r²SCAN gives diffusion of the interstitial B along the (112)[1-10] symmetric tilt grain boundary in C11b MoSi2 (remark: not checked against measurements) a defect formation energy at the boundary minus that of the same defect in bulk MoSi2 of -1.33 eV.

r²SCAN gives diffusion of the interstitial N along the coincidence interface of tetragonal MoSi2(110) with Ru(0001) (surface cell ratio 7:19, misorientation 4.2°, Ru strain ε1 = 1.6%, ε2 = 1.3%) (remark: this method missed its lab check; an idealized interface) a defect formation energy at the boundary minus that of the same defect in bulk MoSi2 of -2.52 eV.